Computed values

Calculations on an isolated pair of neutral Co and Hf atoms (lowest electronic state found, the interaction energy over the bare nuclei's repulsion) with scalar-relativistic r²SCAN (remark: not checked against measurements; r2SCAN's free Co atom has a configuration that isn't the lowest in CCSD(T); lacks spin-orbit coupling, which matters here) yield a screening function (1.6 Å apart) of 1.91e-05, a screening function (1.8 Å apart) of -0.000162 and a screening function (2 Å apart) of -0.000205.

With r²SCAN+rVV10, we obtain for a 180° ferroelectric domain wall lying in the (101̄0) plane of wurtzite Ga₀.₈₃₃Y₀.₁₆₇N (IDB* boundary (zigzag), random-alloy model with 216 sites, one configuration only) a mean bond length of Ga (inside a domain) of 1.963 Å, a mean bond length of Y (inside a domain) of 2.218 Å, a mean bond length of Ga (at the wall) of 1.957 Å and a mean bond length of Y (at the wall) of 2.244 Å.

With ωB97M-V//ωB97X-D3(BJ), we obtain for the gas-phase dissociation WCpH → WCp + H (remark: not checked against measurements; a ground state's spin is unsure; a structure keeps a stray imaginary mode) a bond dissociation energy at 0 K of 3.63 eV.

Calculations on a Ga atom (neighbours O at 1.82, 1.83 and 1.90 Å; nearest metal Ga at 3.15 Å; 1.87 Å from the defect) with the most spin in its sphere at an O vacancy (charge +1; the missing O was bonded to 3 Ga; nearest metals Ga at 1.9 Å, Ga at 2.1 Å, Ga at 2.3 Å, Ga at 3.3 Å and In at 3.4 Å) in amorphous In-Ga oxide (In:Ga = 1:1) with HSE06 on r²SCAN geometries (remark: not checked against measurements; a learned potential made the glass; the structure isn't a minimum in HSE06; it may ionize in a larger cell; this method's Ga and In couplings were 30 to 70% too small in two measured radicals; the isotropic part lacks core polarization; this form is never the stable one in HSE06) yield an isotropic ⁶⁹Ga hyperfine coupling of 1669 MHz, a principal ⁶⁹Ga hyperfine value (smallest in size) of 1609 MHz, a principal ⁶⁹Ga hyperfine value (middle in size) of 1611 MHz and a principal ⁶⁹Ga hyperfine value (largest in size) of 1789 MHz.

Calculations on the aqueous cleavage of the Ge-Si bond of GeH(GeH3)2-SiH3 (a cluster model of SiGe) by HF (3 further explicit waters, etchant at 1 mol/L, direct path with no adduct) with ωB97M-V/SMD//B3LYP-D4 (remark: this method missed its lab check) yield an electronic energy of the reactant complex relative to the separated reactants of -23.6 kJ/mol, an electronic energy of the transition state relative to the separated reactants (Ge-F forms, Ge-Si breaks and H transfer) of 156.3 kJ/mol and an electronic energy of the product complex relative to the separated reactants of -21.5 kJ/mol.

Calculations on Rh on Ta's site in amorphous Ru50Ta50 (mean over sites) with RPBE on r²SCAN geometries (remark: not checked against measurements; a learned potential made the glass; only 2 sites gave a value; sites were chosen for an easy hop of the host's atom) yield a binding energy to a neighbouring Ta vacancy (positive if they attract) of -0.04 eV and a barrier to hop into a neighbouring Ta vacancy of 1.27 eV.

With CCSD(T)//ωB97X-D3(BJ), we obtain for the gas-phase dissociative electron attachment e⁻ + SiH3(iBu) → SiH2(iBu)⁻ + H (remark: not checked against measurements) a thermochemical threshold energy at 0 K of 2.65 eV.

Calculations on the reaction O-H* + CoCp(CO)2 → O-Co(CO)2* + CpH (CoCp(CO)2 = dicarbonyl(cyclopentadienyl)cobalt) at a full inhibitor layer of bis(dimethylamino)dimethylsilane (bound by SiMe2(NMe2)2 + H* → SiC4H12N* + C2H7N; 0.7 per nm²) on methylated amorphous SiO2 (a model of SiOCH), with 2.8 Si-CH3 and 1.4 OH per nm² (1.45 nm² cell, gas at 10 Pa) with transition-state theory on HSE06-D3(BJ)//r²SCAN+rVV10 (remark: not checked against measurements; one patch of a glass that a learned potential made; the slab may have a lower form; with estimated vibrations) yield a log10 of the rate constant of the reaction from the adsorbed state in s⁻¹ (250 °C) of -7.1.

With transition-state theory on r²SCAN+rVV10, we obtain for the reaction C2H5S* + H2 → EtSH + H* at a full inhibitor layer of ethanethiol (bound by EtSH → C2H5S* + ½ H2; 6.3 per nm²) on bare Ru(0001) (1.57 nm² cell, gas at 10 Pa) (remark: this method missed its lab check on layers' densities and losses) a Arrhenius activation energy of desorption of the gaseous product (250 °C) of 0.64 eV, a log10 of the prefactor of desorption of the gaseous product in s⁻¹ (250 °C) of 18.6 and a log10 of the rate constant of desorption of the gaseous product in s⁻¹ (250 °C) of 12.4.

Calculations on the gas-phase ion-pair formation e⁻ + Mg(iPr-amd)2 → Mg(iPr-amd)⁺ + iPr-amd⁻ + e⁻ (iPr-amd: N,N'-diisopropylacetamidinato) with B2GP-PLYP-D3(BJ)//ωB97X-D3(BJ) (remark: not checked against measurements) yield a thermochemical threshold energy at 0 K of 8.40 eV.

With r²SCAN molecular dynamics, we obtain for the recoil ejection of H from the surface of H-terminated Si₀.₅Ge₀.₅(100)-(2×1) (one H per dimer atom) after addition of 0.8 HF per nm² (momentum imparted along the outward normal to the topmost atom, H, held to the surface by 1 H-Ge bond, 1.22 nm² surface cell at 0 K) (remark: not checked against measurements) a threshold recoil energy of 3.24 eV and a ratio of the threshold recoil energy to the frozen-atom removal energy of 1.02.

With ωB97M-V//r²SCAN+rVV10, we obtain for the reaction Al(acnac)3* + 3 H* (on O) → Al vacancy holding 3 H + Al(acnac)3(g) (acnac = 4-iminopent-2-en-2-olate) at a top Al atom (originally bonded to 3 O) on pristine amorphous Al₂O₃ surface (periodic surface cell, 1.11 nm² in area) (remark: not checked against measurements; a state may be metastable; crowded by its periodic images; one patch of a glass that a learned potential made) a desorption energy of the etch product of 3.09 eV.

With r²SCAN+rVV10, we obtain for Pca2₁ ZrO₂ with 12.5% Ga on cation sites and 6.25% F on anion sites (σ = 0, Zr₂₈Ga₄O₆₀F₄ SQS (one configuration), homogeneous P reversal through P4_2/nmc) a volume per cation site (at the transition state) of 33.96 Å³ and a calculated band gap (at the transition state) of 4.5 eV.

With transition-state theory on RPBE//r²SCAN+rVV10, we obtain for the etch step CH3Cl(g) → CH3 (on 1 O and 1 Sr) + Cl (on 2 Sr) (CH3Cl breaking its C-Cl bond) on tetragonal SrTiO₃(001) (clean, SrO-terminated) (periodic surface cell, 1.21 nm² in area) (remark: not checked against measurements) a log10 of the rate of crossing the barrier in s⁻¹ (from the gas at 1 Torr, per free site, 25 °C) of -18.1, a log10 of the rate of crossing the barrier in s⁻¹ (from the gas at 1 Torr, per free site, 250 °C) of -9.5 and a log10 of the rate of crossing the barrier in s⁻¹ (from the gas at 1 Torr, per free site, 600 °C) of -4.6.

With LAK on r²SCAN geometries, we obtain for the O atom (of those within 4 Å) whose 1s level changes most at an O vacancy (charge +2) in amorphous InGaZnO4 (remark: such values missed their lab check; a learned potential made the glass; some sites include a lasting rearrangement of the glass) a size of the quadrupole coupling C_Q of ¹⁷O (mean over 64 sites) of 3.48 MHz, a size of the quadrupole coupling C_Q of ¹⁷O (lowest of 64 sites) of 0.96 MHz, a size of the quadrupole coupling C_Q of ¹⁷O (highest of 64 sites) of 6.54 MHz, a scatter (1σ) of the size of the quadrupole coupling C_Q of ¹⁷O (over 64 sites) of 1.30 MHz, a size of the quadrupole coupling C_Q of ¹⁷O (mean over the 3 sites where it's bonded to 2 Ga and 2 Zn) of 3.09 MHz and a size of the quadrupole coupling C_Q of ¹⁷O (mean over the 4 sites where it's bonded to 2 In and 1 Ga) of 4.35 MHz.

Calculations on a Ge_In center in ZB InP (q = +1) with HSE06 yield an on-site force constant of Ge (in any direction) of 11.7 eV/Å².

With r²SCAN+rVV10, we obtain for the reaction NH3(g) → NH2* + H* (dissociative adsorption; NH2 goes to the Al rest atom and H to the Al adatom) at an adatom and the nearest rest atom (bare Al and bare Al) on clean AlN(0001)-2×2 with Al adatoms (1.00 nm² cell) (remark: its k-points omit Γ, so the gap may be too wide) a highest occupied level of the slab (before the step, relative to vacuum) of -4.51 eV and a lowest unoccupied level of the slab (before the step, relative to vacuum) of -3.00 eV.

With rev-vdW-DF2, we obtain for the reaction of adsorbed PtF₆ with adsorbed H to give adsorbed PtF₅ and HF on silicon-terminated PtSi(011) (lattice constants b < a < c) (remark: this method missed its lab check; the path may rise further; only an estimate, as no saddle converged; further bonds break past the saddle) an activation barrier from the separately adsorbed reactants of 1.03 eV.

Calculations on tetrakis(dimethylamido)hafnium adsorbed on a full inhibitor layer of acetylacetone (enol) (bound by Hacac + NH2* → C5H7O2* + NH3; 3.4 per nm²) on a-Si₃N₄ surface bearing 4.3 NH₂ groups and 4.3 NH groups per nm² (1.16 nm² of surface per supercell) with r²SCAN+rVV10 (remark: not checked against measurements; one patch of a glass that a learned potential made; the slab has a lower form) yield a molecular adsorption energy (negative if bound) of -1.04 eV.

With r2SCAN, we obtain for a Ga atom (neighbours O at 1.84, 1.86 and 1.90 Å; H at 1.53 Å; nearest metal Zn at 2.99 Å; 1.53 Å from the defect) at an O vacancy holding two H (charge 0; as two H on metals; the missing O was bonded to 1 In, 1 Ga and 1 Zn; nearest metals Ga at 2.2 Å, Zn at 2.2 Å, In at 2.3 Å, Zn at 3.3 Å and Zn at 3.5 Å) in amorphous In-Ga-Zn-O (In:Ga:Zn = 1:3:6) (remark: not checked against measurements; a learned potential made the glass; with the core hole its sign may differ) an initial-state Ga 1s binding-energy shift (relative to its element's mean in the defect-free film) of -0.19 eV and an initial-state Ga 1s binding-energy shift (relative to the same atom without the defect) of -0.48 eV.

Calculations on wurtzite Al₀.₆₇Sc₀.₃₃N in which Be replaces 4.17% of the cations and O replaces 4.17% of the anions (zero pressure, single Al₃₀Sc₁₆Be₂N₄₆O₂ SQS realization, uniform (no nucleation or domain walls) switching through the layered hexagonal structure) with r²SCAN+rVV10 (remark: not checked against measurements) yield a switching barrier of 91.3 meV per formula unit, an energy of the reversed state relative to the start, with the dopants left in place of 1.8 meV per formula unit and a spontaneous polarization (half the charge switched along c) of 108.8 μC/cm².

Calculations on Si on C's site near the interface of SiO2 on the polar faces of 4H-SiC (1.1 Å into the 4H-SiC from interface 1, the Si face, (0001), of 4H-SiC against SiO2, at a site bonded to 4 Si) with HSE06 (remark: one site in one model; this method missed its lab check) yield an isotropic Si-29 hyperfine coupling of the atom with the most spin (charge state +1) of -1.5 MHz.

Calculations on pyridine adsorbed on amorphous HfO2 with 6.7 F per nm² (0.84 intact molecules per nm²) with RPA+rSE@PBEsol//r²SCAN+rVV10 (remark: not checked against measurements; one small patch, and a learned potential made the glass; the surface is metastable, as it has a lower form) yield an adsorption energy (negative if bound) of -1.70 eV.

Calculations on vacancy-compensated Sc-doped Pca2₁ Hf₀.₅Zr₀.₅O₂, Sc on 6.25% of cation sites and vacancies on 1.56% of O sites (film orientation (001), biaxial strain -2%, one Hf₁₅Zr₁₅Sc₂O₆₃ SQS, switching path: uniform, via Pbcm, oxygen through the cation planes) with LDA (remark: the same calculation in r2SCAN+rVV10 missed its lab check; real films switch at far lower fields) yield an intrinsic coercive field from the path's steepest slope (forward) of 20.4 MV/cm and an intrinsic coercive field from the path's steepest slope (backward) of 20.1 MV/cm.

With r²SCAN ΔSCF, we obtain for a C_O center in monoclinic ZrO₂ [P2₁/c, #14] (charge -2, on the O site with 4 Zr at 2.15 to 2.27 Å, atom: Zr with 6 O at 2.09 to 2.30 Å and 1 C at 2.12 Å, 2.1 Å from the defect) (remark: such values missed their lab check, which had only other elements) a core-level Zr 3d binding-energy shift (relative to the perfect crystal) of -1.50 eV, an initial-state part of the Zr 3d shift (relative to the perfect crystal) of -1.12 eV and a final-state (screening) part of the Zr 3d shift (relative to the perfect crystal) of -0.38 eV.

With DD-PBE0 on HSE06 geometries, we obtain for a Mn_Ga center in wurtzite GaN (charge -1, spin 5/2, about C3v symmetry, nucleus: Ga with 4 N at 1.95 Å, 5.18 Å from the atom with the most spin) (remark: the isotropic part lacks core polarization) an isotropic ⁶⁹Ga hyperfine coupling a of 2.11 MHz and an axial ⁶⁹Ga hyperfine coupling b (A∥ = a + 2b) of 0.25 MHz.

Calculations on Si-O bond breaking in silicon oxynitride (modeled by the cluster Si(OSiH₃)₂(NH₂)-OSiH₃) by H2O with assistance from H₃PO₄ in aqueous solution (plus 3 explicit H2O, etchant conc. 1 M, proceeding associatively) with ωB97M-V/SMD//B3LYP-D4 (remark: this method missed its lab check) yield an electronic energy of the product complex relative to the separated reactants of -58.5 kJ/mol.

Calculations on hydrogen interstitial (H_i) in a-In-Ga-Zn-O with In:Ga:Zn = 1:1:2 (162-atom supercell, sample 2, EF at the CBM, referenced to ½H₂) with DD-PBE0 (remark: a learned potential made the glass; the activation energy is too high, to judge by measurements) yield a lowest formation energy plus long-range migration barrier (charge +1) of 0.81 eV.

Calculations on Mg interstitial in hydrogenated amorphous silicon carbonitride (a-SiCN:H, 39 at.% H) (mean over the most stable site of each cell) with r²SCAN+rVV10 on r²SCAN geometries (remark: not checked against measurements; the glass is a bond-switching model) yield a transition level above valence band (+2/0) of 1.18 eV.

With r²SCAN+rVV10, we obtain for vacancy-compensated Gd-doped Pca2₁ ZrO₂, Gd on 6.25% of cation sites and vacancies on 1.56% of O sites ((001) film, biaxial strain ε = -2%, one quasi-random cation arrangement in a Zr₃₀Gd₂O₆₃ cell) a volume per cation site of 33.49 Å³, a mean polar displacement of the anions from their fluorite sites of 0.264 Å and a mean in-plane stress (positive if tensile) of -9.2 GPa.

Calculations on Gd in place of Zr at the 180° domain wall on (100) in polar orthorhombic (Pca21) ZrO2 (with the tetragonal pattern reversed and the polar layers in register, charge -1, defect at (0, 0, 0) of the non-polar parent's cell, one defect per 51 Å² of wall, wall moving with oxygen crossing the cation plane) with LDA on r²SCAN+rVV10 geometries (remark: not checked against measurements; uncorrected for its images' field, which can attract the wall) yield a barrier for the wall to step through the defect (easier direction) of 0.020 eV, a barrier for the wall to step through the defect (harder direction) of 0.175 eV, a highest overall climb for the wall to pass the defect (easier direction) of 0.291 eV and a highest overall climb for the wall to pass the defect (harder direction) of 0.294 eV.

Calculations on wurtzite AlN with Ga on 33.3% of the cation sites (stress-free, one quasi-random Al32Ga16N48 cell, uniform polarization reversal through the layered hexagonal structure) with r²SCAN+rVV10 yield a spontaneous polarization (half the charge switched along c) of 135.6 μC/cm², a mean travel of the anions relative to the cations of 1.218 Å and an effective charge of an anion over its travel of -2.97 e.